Simulation summary

Task: estimate the DFT-HSE06 result for RbTlSe in R3m, rhombohedral.
Answer: theoretical band gap 2.0 eV

Q: What does PBEsol+DMFT give for Ta2VCN2 in Cm, monoclinic (keeping the Ta2NbCN2 lattice)?
A: The largest lasting moment of a d shell in the paramagnet is 0.267 μB, the largest instantaneous moment of a d shell is 1.724 μB and the mass enhancement of the quasiparticles is 1.171.

Task: estimate the RPA@r2SCAN result for IrPt3 in Pmmm.
Answer: formation energy 0.0 eV per atom

Task: estimate the HSE06+BSE result for ScGa2AlN4 in P3m1, trigonal ((0001) in-plane biaxial strain of -1.5%).
Answer: refractive index at 589 nm with excitons 2.443